First-principles data

r²SCAN gives an O atom (bonded to 1 In and 2 Ga; 3.42 Å from the defect) at interstitial H (charge +1; as a hydroxyl; nearest metals Ga at 2.5 Å, In at 2.6 Å, In at 2.8 Å, Zn at 2.8 Å and Ga at 2.8 Å) in InGaZnO₄ (amorphous) (remark: such values missed their lab check; a learned potential made the glass; the sign means little, as η is near 1) a ¹⁷O C_Q of -3.72 MHz and a ηQ of 0.99.